{"compound": "Ru2MnAs", "space_group": "Fm-3m, #225", "method": "r²SCAN+rVV10", "magnetic moment [Bohr magnetons per atom]": 1.00}